Simulation summary

Calculations on the O atom (of those within 4 Å) whose 1s level changes most at an O vacancy (charge 0) in amorphous Ga-Zn oxide (Ga:Zn = 1:2) with r2SCAN with half a core hole (remark: such values missed their lab check; a learned potential made the glass; some sites include a lasting rearrangement of the glass) yield a shift of the O K-edge absorption threshold with respect to the same atom in the absence of the defect, maximum across 28 sites of 0.36 eV, an O K-edge onset shift std. dev. (1σ, 28 sites) of 0.39 eV, an O K-edge XANES onset energy shift with respect to the same atom in the defect-free host, averaged over the 6 sites where the absorber is bonded to 2 Ga and 1 Zn of -0.51 eV, an O K-edge XANES onset energy shift with respect to the same atom in the defect-free host, averaged over the 5 sites where the absorber is bonded to 1 Ga and 2 Zn of -0.38 eV, an O K-edge XANES onset energy shift with respect to the same atom in the defect-free host, averaged over the 5 sites where the absorber is bonded to 1 Ga and 3 Zn of -0.75 eV and a shift of the O K-edge absorption onset relative to the same atom without the defect, mean over the 8 sites bonded to 4 Zn of -0.26 eV.